Simulation summary

Crystal, Symmetry, Method, Mean density of states in a window of roughly ±0.2 eV centred on E_F [states/eV per atom], Mean magnitude of the group velocity on the Fermi surface [10⁵ m/s]
Cd₃N, "P-6m2, no. 187", LDA, 0.546, 4.618